Crystal, System, Method, Remark, r(As_attacked–Se_leaving) [Å], As–Cl_mol distance at the attacked As [Å], Distance between the Cl of the molecule and the transferred H [Å], Se(leaving)–H(transferred) distance [Å]
glassy As2Se3, "reaction As-Se + HCl → As-Cl + H-Se of one molecule with one As-Se bond, post-reaction structure for a 2.41 Å scissile bond chosen as representative, where the attacked arsenic had 3 Se ligands and the leaving selenium bound 2 As at 93° to the bond", r2SCAN+rVV10, a learned potential made the glass, 3.97, 2.29, 4.49, 1.48